Computed values

r2SCAN+rVV10 gives TiHTeI (R3m) a nearest neighbours (Ti–H) of 2.08 Å, a nearest neighbours (Ti–Te) of 2.79 Å and a nearest neighbours (H–I) of 2.86 Å. r2SCAN+rVV10 predicts that CsRb₂Mg₂Cl₇ (I4/mmm, no. 139) has a nearest neighbours (Mg–Cl) of 2.47 Å, a nearest neighbours (Rb–Cl) of 3.23 Å and a nearest neighbours (Cs–Cl) of 3.53 Å. r²SCAN gives LiCa₂CuH₆ (Fm3̄m, no. 225) a nearest neighbours (Cu–H) of 1.77 Å, a nearest neighbours (Li–H) of 1.84 Å and a nearest neighbours (Ca–H) of 2.55 Å. r²SCAN predicts that MnRhGa₂ (P4/mmm, no. 123) has a nearest neighbours (Mn–Ga) of 2.68 Å and a nearest neighbours (Rh–Ga) of 2.68 Å. r²SCAN gives Y12ScIn3 (P4/mmm) a nearest neighbours (Y–Y) of 3.44 Å, a nearest neighbours (Y–In) of 3.45 Å and a nearest neighbours (Y–Sc) of 3.45 Å. r2SCAN+rVV10 predicts that PbCdI₄ (C2/m, no. 12) has a nearest neighbours (Cd–I) of 3.00 Å and a nearest neighbours (Pb–I) of 3.21 Å. r2SCAN+rVV10 predicts that BiCdInCl₆ (P3̄1c, no. 163) has a nearest neighbours (Cd–Cl) of 2.64 Å, a nearest neighbours (Bi–Cl) of 2.72 Å and a nearest neighbours (In–Cl) of 3.12 Å. r²SCAN gives Ce₄Mg₅Ge₆ (Cmc2₁, no. 36) a nearest neighbours (Ge–Ge) of 2.55 Å, a nearest neighbours (Mg–Ge) of 2.62 Å and a nearest neighbours (Ce–Ge) of 3.06 Å. r²SCAN predicts that LaRh₄Ge₆ (I4̄2m, no. 121) has a nearest neighbours (Rh–Ge) of 2.38 Å and a nearest neighbours (La–Rh) of 3.15 Å. r2SCAN+rVV10 gives C₁₂H₁₃F₃N₂O₄ (P2₁, no. 4) a nearest neighbours (H–N) of 1.03 Å, a nearest neighbours (C–H) of 1.08 Å, a nearest neighbours (C–O) of 1.21 Å, a nearest neighbours (C–F) of 1.34 Å and a nearest neighbours (C–C) of 1.39 Å. r2SCAN+rVV10 gives C₁₆H₁₅CdClN₂O₂S (P1̄, no. 2) a nearest neighbours (N–H) of 1.03 Å, a nearest neighbours (H–C) of 1.08 Å, a nearest neighbours (N–C) of 1.17 Å, a nearest neighbours (C–O) of 1.29 Å, a nearest neighbours (C–C) of 1.37 Å and a nearest neighbours (C–S) of 1.63 Å. r²SCAN predicts that LaAuOS (P2₁, no. 4) has a nearest neighbours (Au–S) of 2.29 Å and a nearest neighbours (La–O) of 2.37 Å.